Relaxed structures from a DFT study of Si2H6 adsorbed on Mo(110) precovered with 5.3 I per nm²

They can include metastable forms and reference structures, such as a clean host or a free molecule. Learned potentials proposed many of the starting structures, and made any amorphous part.

A slab (H6I6Mo64Si2), relaxed in rev-vdW-DF2 with the first 32 atoms held:
78
Lattice="10.9074 0 0 -3.6358 10.2836 0 0 0 27.5" pbc="T T F"
Mo 0 0 6
Mo 2.727 0 6
Mo 5.454 0 6
Mo 8.181 0 6
Mo -0.909 2.571 6
Mo 1.818 2.571 6
Mo 4.545 2.571 6
Mo 7.272 2.571 6
Mo -1.818 5.142 6
Mo 0.909 5.142 6
Mo 3.636 5.142 6
Mo 6.363 5.142 6
Mo -2.727 7.713 6
Mo 0 7.713 6
Mo 2.727 7.713 6
Mo 5.454 7.713 6
Mo 0.909 1.285 8.226
Mo 3.636 1.285 8.226
Mo 6.363 1.285 8.226
Mo 9.089 1.285 8.226
Mo 0 3.856 8.226
Mo 2.727 3.856 8.226
Mo 5.454 3.856 8.226
Mo 8.181 3.856 8.226
Mo -0.909 6.427 8.226
Mo 1.818 6.427 8.226
Mo 4.545 6.427 8.226
Mo 7.272 6.427 8.226
Mo -1.818 8.998 8.226
Mo 0.909 8.998 8.226
Mo 3.636 8.998 8.226
Mo 6.363 8.998 8.226
Mo 1.823 2.587 10.436
Mo 4.543 2.559 10.441
Mo 0.892 5.142 10.441
Mo 3.639 5.166 10.449
Mo -2.711 7.725 10.438
Mo 5.446 7.694 10.444
Mo 1.816 10.279 10.423
Mo 2.719 0.011 10.472
Mo 8.176 0.009 10.477
Mo 10.901 0.011 10.468
Mo 7.282 2.567 10.461
Mo 10 2.559 10.484
Mo -1.814 5.136 10.491
Mo 6.362 5.141 10.457
Mo -0.01 7.715 10.462
Mo 2.732 7.714 10.479
Mo 3.659 1.278 12.591
Mo 0.049 3.839 12.606
Mo 2.7 3.871 12.6
Mo 5.467 3.881 12.555
Mo 1.84 6.406 12.589
Mo 7.249 6.458 12.568
Mo 3.631 8.935 12.621
Mo -1.839 8.998 12.633
Mo 0.829 9.022 12.633
Mo 6.366 8.979 12.593
Mo 0.894 1.315 12.694
Mo 6.35 1.305 12.671
Mo 9.032 1.303 12.738
Mo 8.233 3.868 12.692
Mo 4.561 6.42 12.728
Mo -0.915 6.453 12.69
H 2.293 9.931 13.598
H 5.906 1.867 14.412
I 10.48 0.154 14.931
Si 7.494 1.598 14.911
I 6.187 5.331 14.905
I 2.681 2.386 14.978
I -0.897 4.689 15.024
I 3.05 7.235 14.982
I -0.569 8.549 15.076
H 7.622 2.901 15.65
Si 7.16 0.213 16.812
H 2.115 9.987 16.849
H 4.446 9.326 16.942
H 7.369 1.077 18.018

A slab (H6I6Mo64Si2), relaxed in rev-vdW-DF2 with the first 32 atoms held:
78
Lattice="10.9074 0 0 -3.6358 10.2836 0 0 0 27.5" pbc="T T F"
Mo 0 0 6
Mo 2.727 0 6
Mo 5.454 0 6
Mo 8.181 0 6
Mo -0.909 2.571 6
Mo 1.818 2.571 6
Mo 4.545 2.571 6
Mo 7.272 2.571 6
Mo -1.818 5.142 6
Mo 0.909 5.142 6
Mo 3.636 5.142 6
Mo 6.363 5.142 6
Mo -2.727 7.713 6
Mo 0 7.713 6
Mo 2.727 7.713 6
Mo 5.454 7.713 6
Mo 0.909 1.285 8.226
Mo 3.636 1.285 8.226
Mo 6.363 1.285 8.226
Mo 9.089 1.285 8.226
Mo 0 3.856 8.226
Mo 2.727 3.856 8.226
Mo 5.454 3.856 8.226
Mo 8.181 3.856 8.226
Mo -0.909 6.427 8.226
Mo 1.818 6.427 8.226
Mo 4.545 6.427 8.226
Mo 7.272 6.427 8.226
Mo -1.818 8.998 8.226
Mo 0.909 8.998 8.226
Mo 3.636 8.998 8.226
Mo 6.363 8.998 8.226
Mo 2.721 0.017 10.424
Mo 7.273 2.566 10.444
Mo 0.91 5.125 10.419
Mo 3.638 5.157 10.422
Mo -2.715 7.712 10.449
Mo 7.261 10.269 10.43
Mo 8.184 0.008 10.482
Mo -0.909 2.583 10.475
Mo 1.813 2.573 10.454
Mo 4.549 2.559 10.476
Mo -1.812 5.147 10.489
Mo 6.365 5.133 10.472
Mo 0.003 7.714 10.477
Mo 2.724 7.713 10.452
Mo 5.457 7.707 10.475
Mo 1.812 10.277 10.501
Mo 0.932 1.24 12.553
Mo 9.081 1.249 12.637
Mo 8.222 3.827 12.639
Mo 2.695 3.905 12.551
Mo 5.45 3.904 12.614
Mo -0.84 6.364 12.584
Mo 1.847 6.404 12.605
Mo 4.524 6.449 12.589
Mo -1.832 9.023 12.619
Mo 6.402 8.959 12.588
Mo 0.855 9.056 12.618
Mo 6.34 1.272 12.688
Mo -0.027 3.842 12.739
Mo 7.268 6.438 12.743
Mo 3.657 8.982 12.743
Mo 3.656 1.296 12.756
H 6.774 2.949 13.592
H 6.543 0.948 14.586
I 1.967 2.451 14.87
I -1.962 7.486 14.923
I 2.048 7.868 14.928
Si 5.014 1.318 14.96
I 5.575 5.572 14.987
I 5.438 9.863 15.005
I 9.338 3.662 15.189
H 5.195 2.661 15.623
H -0.115 9.347 16.854
Si 4.53 0.16 16.967
H 2.108 9.904 17.658
H 3.944 1.22 17.851

A slab (H6I6Mo64Si2), relaxed in rev-vdW-DF2 with the first 32 atoms held:
78
Lattice="10.9074 0 0 -3.6358 10.2836 0 0 0 27.5" pbc="T T F"
Mo 0 0 6
Mo 2.727 0 6
Mo 5.454 0 6
Mo 8.181 0 6
Mo -0.909 2.571 6
Mo 1.818 2.571 6
Mo 4.545 2.571 6
Mo 7.272 2.571 6
Mo -1.818 5.142 6
Mo 0.909 5.142 6
Mo 3.636 5.142 6
Mo 6.363 5.142 6
Mo -2.727 7.713 6
Mo 0 7.713 6
Mo 2.727 7.713 6
Mo 5.454 7.713 6
Mo 0.909 1.285 8.226
Mo 3.636 1.285 8.226
Mo 6.363 1.285 8.226
Mo 9.089 1.285 8.226
Mo 0 3.856 8.226
Mo 2.727 3.856 8.226
Mo 5.454 3.856 8.226
Mo 8.181 3.856 8.226
Mo -0.909 6.427 8.226
Mo 1.818 6.427 8.226
Mo 4.545 6.427 8.226
Mo 7.272 6.427 8.226
Mo -1.818 8.998 8.226
Mo 0.909 8.998 8.226
Mo 3.636 8.998 8.226
Mo 6.363 8.998 8.226
Mo 9.088 5.132 10.445
Mo 0.908 5.152 10.448
Mo 2.713 7.71 10.438
Mo 5.461 0.008 10.458
Mo 8.172 0.008 10.479
Mo 10.896 0.006 10.488
Mo -0.909 2.576 10.474
Mo 1.816 2.555 10.455
Mo 4.537 2.56 10.454
Mo 7.285 2.569 10.465
Mo 3.636 5.141 10.465
Mo 6.362 5.14 10.47
Mo -2.724 7.727 10.452
Mo 0.002 7.714 10.472
Mo 5.466 7.722 10.452
Mo -0.919 10.278 10.461
Mo 8.227 3.823 12.645
Mo -0.047 3.905 12.615
Mo 2.784 3.865 12.6
Mo 5.502 3.866 12.612
Mo -0.874 6.388 12.607
Mo 1.788 6.444 12.643
Mo 4.502 6.427 12.593
Mo 7.208 6.445 12.624
Mo 0.959 8.957 12.609
Mo 3.59 9.012 12.611
Mo 1.01 1.241 12.656
Mo 6.36 1.273 12.653
Mo 9.015 1.318 12.711
Mo 3.588 1.36 12.654
Mo 6.434 8.909 12.659
Mo -1.898 9.051 12.666
I -0.551 8.032 14.918
I -0.058 2.396 14.978
I 7.032 4.831 14.957
I 3.055 5.506 14.96
I 4.993 9.597 14.965
I 4.936 1.357 15.107
H 7.566 8.02 16.904
H -1.119 5.071 17.033
Si 7.632 7.185 18.14
Si -1.287 5.939 18.238
H 6.445 6.276 18.163
H -0.107 6.853 18.329
H 7.557 8.086 19.33
H -1.304 5.068 19.453

A slab (H6I6Mo64Si2), relaxed in rev-vdW-DF2 with the first 32 atoms held:
78
Lattice="10.9074 0 0 -3.6358 10.2836 0 0 0 27.5" pbc="T T F"
Mo 0 0 6
Mo 2.727 0 6
Mo 5.454 0 6
Mo 8.181 0 6
Mo -0.909 2.571 6
Mo 1.818 2.571 6
Mo 4.545 2.571 6
Mo 7.272 2.571 6
Mo -1.818 5.142 6
Mo 0.909 5.142 6
Mo 3.636 5.142 6
Mo 6.363 5.142 6
Mo -2.727 7.713 6
Mo 0 7.713 6
Mo 2.727 7.713 6
Mo 5.454 7.713 6
Mo 0.909 1.285 8.226
Mo 3.636 1.285 8.226
Mo 6.363 1.285 8.226
Mo 9.089 1.285 8.226
Mo 0 3.856 8.226
Mo 2.727 3.856 8.226
Mo 5.454 3.856 8.226
Mo 8.181 3.856 8.226
Mo -0.909 6.427 8.226
Mo 1.818 6.427 8.226
Mo 4.545 6.427 8.226
Mo 7.272 6.427 8.226
Mo -1.818 8.998 8.226
Mo 0.909 8.998 8.226
Mo 3.636 8.998 8.226
Mo 6.363 8.998 8.226
Mo 2.726 0.018 10.439
Mo 0.908 5.123 10.406
Mo 3.636 5.154 10.425
Mo 6.365 5.154 10.43
Mo 7.255 10.276 10.441
Mo 8.184 0.002 10.484
Mo 1.815 2.569 10.456
Mo 4.546 2.557 10.467
Mo 7.274 2.564 10.461
Mo 9.991 2.577 10.483
Mo -1.816 5.147 10.485
Mo -2.715 7.718 10.452
Mo 0.004 7.716 10.478
Mo 2.723 7.712 10.452
Mo 5.454 7.712 10.474
Mo 1.81 10.279 10.515
Mo 2.648 3.903 12.542
Mo 0.937 1.241 12.562
Mo 5.5 3.946 12.574
Mo 8.136 3.85 12.599
Mo -0.835 6.355 12.579
Mo 1.839 6.391 12.597
Mo 4.526 6.446 12.591
Mo -1.831 9.023 12.631
Mo 0.857 9.038 12.64
Mo 6.396 8.972 12.578
Mo 6.376 1.258 12.673
Mo 9.076 1.286 12.715
Mo -0.034 3.842 12.712
Mo 7.268 6.425 12.735
Mo 3.644 8.97 12.738
Mo 3.648 1.265 12.814
H 5.012 2.408 13.522
H 6.521 0.937 14.629
I 1.977 2.464 14.895
I -1.974 7.413 14.922
I 2.073 7.775 14.936
I 5.588 5.452 14.977
I 5.423 9.742 15.024
Si 4.98 1.036 15.055
I 9.219 3.359 15.076
H 5.065 2.395 15.713
H -0.007 9.046 17.031
Si 0.976 10.169 17.094
H 2.233 9.666 17.734
H 4.037 0.944 17.987

A slab (H6I6Mo64Si2), relaxed in rev-vdW-DF2 with the first 32 atoms held:
78
Lattice="10.9074 0 0 -3.6358 10.2836 0 0 0 27.5" pbc="T T F"
Mo 0 0 6
Mo 2.727 0 6
Mo 5.454 0 6
Mo 8.181 0 6
Mo -0.909 2.571 6
Mo 1.818 2.571 6
Mo 4.545 2.571 6
Mo 7.272 2.571 6
Mo -1.818 5.142 6
Mo 0.909 5.142 6
Mo 3.636 5.142 6
Mo 6.363 5.142 6
Mo -2.727 7.713 6
Mo 0 7.713 6
Mo 2.727 7.713 6
Mo 5.454 7.713 6
Mo 0.909 1.285 8.226
Mo 3.636 1.285 8.226
Mo 6.363 1.285 8.226
Mo 9.089 1.285 8.226
Mo 0 3.856 8.226
Mo 2.727 3.856 8.226
Mo 5.454 3.856 8.226
Mo 8.181 3.856 8.226
Mo -0.909 6.427 8.226
Mo 1.818 6.427 8.226
Mo 4.545 6.427 8.226
Mo 7.272 6.427 8.226
Mo -1.818 8.998 8.226
Mo 0.909 8.998 8.226
Mo 3.636 8.998 8.226
Mo 6.363 8.998 8.226
Mo 9.088 5.132 10.445
Mo 0.908 5.152 10.448
Mo 2.714 7.71 10.438
Mo 5.461 0.008 10.458
Mo 8.172 0.008 10.479
Mo 10.896 0.006 10.488
Mo -0.909 2.576 10.474
Mo 1.816 2.555 10.455
Mo 4.537 2.56 10.454
Mo 7.285 2.569 10.465
Mo 3.636 5.141 10.465
Mo 6.362 5.14 10.47
Mo -2.724 7.727 10.452
Mo 0.002 7.713 10.472
Mo 5.466 7.722 10.452
Mo -0.919 10.278 10.461
Mo 8.227 3.823 12.645
Mo -0.047 3.905 12.615
Mo 2.784 3.865 12.6
Mo 5.502 3.866 12.612
Mo -0.874 6.388 12.607
Mo 1.788 6.444 12.643
Mo 4.502 6.427 12.594
Mo 7.208 6.445 12.624
Mo 0.959 8.957 12.609
Mo 3.59 9.012 12.611
Mo 1.01 1.241 12.656
Mo 6.36 1.273 12.653
Mo 9.015 1.318 12.711
Mo 3.588 1.36 12.654
Mo 6.434 8.909 12.658
Mo -1.898 9.051 12.665
I -0.552 8.034 14.918
I -0.058 2.395 14.977
I 7.032 4.832 14.958
I 3.054 5.506 14.96
I 4.994 9.595 14.966
I 4.937 1.358 15.107
H 7.577 7.975 16.938
H -1.078 5.053 16.987
Si -1.229 5.899 18.209
H 6.501 6.214 18.212
Si 7.679 7.132 18.167
H -0.054 6.819 18.295
H -1.22 5.008 19.409
H 7.625 8.025 19.365

A slab (H6I6Mo64Si2), relaxed in rev-vdW-DF2 with the first 32 atoms held:
78
Lattice="10.9074 0 0 -3.6358 10.2836 0 0 0 27.5" pbc="T T F"
Mo 0 0 6
Mo 2.727 0 6
Mo 5.454 0 6
Mo 8.181 0 6
Mo -0.909 2.571 6
Mo 1.818 2.571 6
Mo 4.545 2.571 6
Mo 7.272 2.571 6
Mo -1.818 5.142 6
Mo 0.909 5.142 6
Mo 3.636 5.142 6
Mo 6.363 5.142 6
Mo -2.727 7.713 6
Mo 0 7.713 6
Mo 2.727 7.713 6
Mo 5.454 7.713 6
Mo 0.909 1.285 8.226
Mo 3.636 1.285 8.226
Mo 6.363 1.285 8.226
Mo 9.089 1.285 8.226
Mo 0 3.856 8.226
Mo 2.727 3.856 8.226
Mo 5.454 3.856 8.226
Mo 8.181 3.856 8.226
Mo -0.909 6.427 8.226
Mo 1.818 6.427 8.226
Mo 4.545 6.427 8.226
Mo 7.272 6.427 8.226
Mo -1.818 8.998 8.226
Mo 0.909 8.998 8.226
Mo 3.636 8.998 8.226
Mo 6.363 8.998 8.226
Mo 2.729 0.017 10.441
Mo 4.54 2.559 10.45
Mo 0.921 5.138 10.418
Mo 10.894 0.002 10.459
Mo -0.909 2.578 10.467
Mo 1.812 2.579 10.471
Mo 7.275 2.557 10.468
Mo 3.631 5.148 10.452
Mo 6.353 5.139 10.457
Mo 9.081 5.149 10.48
Mo -2.725 7.719 10.454
Mo 0.003 7.715 10.469
Mo 2.722 7.707 10.462
Mo 5.453 7.709 10.49
Mo 1.835 10.281 10.476
Mo 4.562 10.272 10.477
Mo 0.94 1.281 12.602
Mo 3.705 1.252 12.645
Mo 6.34 1.324 12.603
Mo 5.492 3.826 12.615
Mo -0.023 3.855 12.645
Mo 2.652 3.878 12.607
Mo 8.134 3.866 12.618
Mo -0.853 6.378 12.569
Mo 1.849 6.395 12.645
Mo 4.501 6.441 12.604
Mo -1.83 9.009 12.624
Mo 6.396 8.982 12.595
Mo 0.854 9.066 12.61
Mo 9.106 1.306 12.718
Mo 7.263 6.417 12.738
Mo 3.627 8.992 12.73
I 2.415 2.167 14.946
I -2.004 7.418 14.932
I 9.424 3.32 15.02
I 5.58 5.391 14.968
I 1.906 7.98 14.972
I 5.287 9.784 15
H 6.074 1.359 16.507
Si 6.143 1.799 17.937
H 5.321 3.039 18.089
H 7.564 2.131 18.261
H 0.309 10.043 19.012
H 2.561 9.17 19.233
Si 5.353 0.113 19.365
H 5.391 0.568 20.786
